DFT results

RPBE//r2SCAN+rVV10 run on (0001) surface of β-Si3N4 covered with NH2 (6.0 nm⁻²) and NH (6.0 nm⁻²), reaction N-H* + Mg(EtCp)2 → N-Mg(EtCp)* + EtCpH (first ligand exchange), simulation box cross-sectional area: 1.50 nm2 (remark: not checked against measurements) finished: reaction energy from separated reactants to separated products = 0.42 eV, overall reaction energy at the most favourable site found (isolated reactants → isolated products) = 0.30 eV, energy of the adsorbed products relative to the separated reactants, prior to desorption = 1.42 eV
optB88-vdW//rev-vdW-DF2 run on the reaction CH3CH2I* → C2H5* + I* on Pt(111) (remark: not checked against measurements) finished: ΔrE for separately adsorbed species = -1.17 eV
r2SCAN on r2SCAN+rVV10 geometries run on low-density amorphous form of SiO2, reaction Si-O + H2 → Si-H + H-O of one molecule with one Si-O bond, lowest value found among bonds of this type (remark: the same calculation in r2SCAN+rVV10 missed its lab check on reaction energies; the glass is a bond-switching model) finished: energy of reaction from the separated gas molecule and glass, negative when energetically favored = 0.51 eV
RPBE//r2SCAN+rVV10 run on GaSb (110) surface, otherwise clean, reaction PH2* → PH* + H* (decomposition of an adsorbed fragment; the group's H moves to a surface Sb atom that is three or more bonds from its site, and its P atom bonds to a surface Ga atom that is two bonds from its site) at two bonded surface atoms (Ga-PH2 and Sb-H), slab model with a 1.58 nm² lateral cell (remark: not checked against measurements; the surface rearranged as it relaxed) finished: reaction energy = 1.54 eV, ΔE to the best-site product found = 0.70 eV
r2SCAN+rVV10 run on β-Ga2O3(010) (clean surface), etch step HCl(g) → Cl (on 2 Ga) + H (on 1 O) (HCl splitting its H-Cl bond, starting over Ga and O), simulation box with 1.37 nm² in-plane area (remark: not checked against measurements; the surface is metastable, as it has a lower form) finished: ΔE_rxn from isolated reactants to product = -2.46 eV, E_product,min − E_reactants for the same dissociation, product bonding not necessarily as written = -2.79 eV
rev-vdW-DF2 run on Ti5Si3(0001), Si/Ti-terminated: cyclo[CH(SiH2)CHCHCHCH]* → cyclo[CH(SiH)CHCHCHCH]* + H* (remark: not checked against measurements; the program warned about an electronic state) finished: ΔrE for separately adsorbed species = -0.75 eV
RPBE//rev-vdW-DF2 run on reaction CH3OH* → CH3* + OH* on Ru(0001) precovered with 5.9 CH3 per nm², slab area 1.02 × 10⁻¹⁴ cm² per cell (remark: not checked against measurements) finished: ΔrE for separately adsorbed species = -0.52 eV
RPBE//rev-vdW-DF2 run on the reaction Zr(N(CH3)2)3(Cp)* → Zr(N(CH3)2)3* + (Cp)* on Al-terminated D023-ZrAl3(110) (remark: this method puts whole depositions too far uphill) finished: ΔrE for separately adsorbed species = -0.85 eV